Computed values

## Fe₃Si₄ (space group C2/m)
MS1 results
magnetic moment: 0.7 μB per atom